First-principles data

compound & symmetry & case & functional & result \\
\hline
monoclinic Ga2NiS2Se2 & C2 & - & SevenNet-l3i5 (machine-learned potential) & bulk modulus 38 GPa \\
GdPtHgMg & F-43m & at 1.5 GPa & PBEsol+U & N(E) within ~0.2 eV of EF 0.573 states/eV per atom; spin polarization ratio near the Fermi energy 0.32 %; largest local spin magnetic moment μ_spin 6.927 μB \\